When an In atom (bonded to 4 O; to 5 O without the defect; 2.63 Å from the defect) at an O vacancy (charge +2; the missing O was bonded to 3 In and 1 Ga; nearest metals In at 2.3 Å, Ga at 2.4 Å, In at 2.6 Å, In at 2.8 Å and In at 3.8 Å) in amorphous In-Ga oxide (In:Ga = 1:1) is calculated with LAK on r2SCAN geometries (remark: such values missed their lab check, which had only other elements; a learned potential made the glass), the nuclear quadrupole interaction constant C_Q(¹¹⁵In) is 255 MHz.